Calculated properties

DFT-r2SCAN gives a (100) slab of Ni2RuSi6 (I4/mmm, tetragonal) (film thickness 3.9 Å) a density of states within about 0.2 eV of the Fermi level of 0.402 states/eV per atom.

vdW-DF-cx predicts that a two-dimensional crystal of hafnium(IV) telluride (P-3m1, trigonal) (3-layer slab) has a density of states within about 0.2 eV of the Fermi level of 0.283 states/eV per atom.

DFT-r2SCAN predicts that a two-dimensional crystal of 1T-titanium(IV) telluride (P-3m1, trigonal) (5-layer slab) has a density of states within about 0.2 eV of the Fermi level of 0.412 states/eV per atom.

DFT-PBE gives a (100) slab of BiAu3 (Pmmn, orthorhombic) (film thickness 4.6 Å) (remark: doubtful) a density of states within about 0.2 eV of the Fermi level of 0.327 states/eV per atom.

RPBE gives a (010) slab of W2Nb (Cmmm, orthorhombic) (film thickness 6.8 Å) a density of states within about 0.2 eV of the Fermi level of 0.924 states/eV per atom.

DFT (LDA) predicts that a (100) slab of Rh2EuAs2 (I4/mmm, tetragonal) (film thickness 4.0 Å) has a density of states within about 0.2 eV of the Fermi level of 1.461 states/eV per atom, a spin polarisation near the Fermi level of 41.46 % and a largest spin moment on one atom of 6.646 μB.

DFT-PBEsol predicts that ZnCu2 (Cmcm, orthorhombic) has a density of states within about 0.2 eV of the Fermi level of 0.259 states/eV per atom.

DFT-PBE predicts that CoFeB (Ima2, orthorhombic) has a density of states within about 0.2 eV of the Fermi level of 0.640 states/eV per atom, a spin polarisation near the Fermi level of -18.96 % and a largest spin moment on one atom of 2.053 μB.

DFT-PBEsol gives a (010) slab of GaNiPdAs (Pmn2_1, orthorhombic) (film thickness 5.6 Å) (remark: doubtful) a density of states within about 0.2 eV of the Fermi level of 0.470 states/eV per atom.

WC predicts that a (100) slab of epsilon-dititanium nitride (P4_2/mnm, tetragonal) (film thickness 7.4 Å) has a density of states within about 0.2 eV of the Fermi level of 1.217 states/eV per atom.

DFT-PBEsol predicts that a (001) slab of B1 hafnium monocarbide (film thickness 13.8 Å) has a density of states within about 0.2 eV of the Fermi level of 0.148 states/eV per atom.

DFT-PBEsol gives a (11-20) slab of FeLiSSe (P3m1, trigonal) (film thickness 5.3 Å) (remark: doubtful) a density of states within about 0.2 eV of the Fermi level of 1.264 states/eV per atom.

DFT (LDA) gives the (10-10) surface of Sc2CO (R-3m) (5.6 Å film) a density of states within about 0.2 eV of the Fermi level of 0.517 states/eV per atom.

DFT-PBEsol predicts that a (110)-oriented slab of WNi (roughly 9 Å in thickness, outermost W sites occupied by Mn) has a density of states within about 0.2 eV of the Fermi level of 0.974 states/eV per atom, a spin polarisation near the Fermi level of 0.19 % and a largest spin moment on one atom of 3.477 μB.

DFT-PBEsol predicts that a (010) slab of Si2GeSn (Cm, monoclinic) (film thickness 10.3 Å) has a density of states within about 0.2 eV of the Fermi level of 0.406 states/eV per atom.

DFT-PBE predicts that a (010)-oriented slab of Pt2GeSi (around 12 Å in thickness, indices relative to the ordered structure's axes, outermost Ge exchanged for Pd) has a density of states within about 0.2 eV of the Fermi level of 0.312 states/eV per atom.

DFT-PBEsol predicts that NiB (Cmcm) has a density of states within about 0.2 eV of the Fermi level of 0.282 states/eV per atom and a mean Fermi velocity of 4.844 10⁵ m/s.

DFT-r2SCAN gives the (100) surface of LuRu2Si2 (I4/mmm) (4.2 Å film) a density of states within about 0.2 eV of the Fermi level of 0.951 states/eV per atom.

DFT-PBEsol predicts that a (010) slab of In2Pd (I4/mmm, tetragonal) (film thickness 5.5 Å) (remark: doubtful) has a density of states within about 0.2 eV of the Fermi level of 0.390 states/eV per atom.

DFT-PBEsol gives a (11-20) slab of NbTiCN (P3m1, trigonal) (film thickness 8.9 Å) a density of states within about 0.2 eV of the Fermi level of 0.481 states/eV per atom.

DFT-r2SCAN gives a (100) slab of WNbSi4 (C2/m, monoclinic) (film thickness 16.0 Å) a density of states within about 0.2 eV of the Fermi level of 0.411 states/eV per atom.

PW91 predicts that a (010) slab of titanium monosilicide (Cmmm, orthorhombic) (film thickness 4.1 Å) has a density of states within about 0.2 eV of the Fermi level of 0.508 states/eV per atom.

DFT-PBEsol gives a (100) slab of Ag2Mo3 (C2/m, monoclinic) (film thickness 20.4 Å) a density of states within about 0.2 eV of the Fermi level of 0.693 states/eV per atom.

DFT (LDA) gives a (001) slab of VTa2C3 (Immm, orthorhombic) (film thickness 18.3 Å) a density of states within about 0.2 eV of the Fermi level of 0.514 states/eV per atom.